At the GGA-PBE level, AlIn3NSb3 (space group No. 25) shows a cell volume per atom of 28.8 Å3/atom.